{"compound": "gas-phase dissociative electron attachment e⁻ + GeMe3(NEtMe) → GeMe3⁻ + NEtMe", "method": "r²SCAN-D4//ωB97X-D3(BJ)", "remark": "not checked against measurements", "thermochemical threshold energy at 0 K [eV]": 1.76}